First-principles data

At the vdW-DF-cx level, a (110) slab of monoclinic Sc$_3$Ir$_2$Ga$_4$ (No. 12) (7.8 Å thick film) shows a vacuum work function of 4.03 eV.
According to SevenNet-0 (machine-learned potential), monoclinic SrAg$_2$Te$_2$ (No. 15) has a V/N of 31.8 Å^3/atom.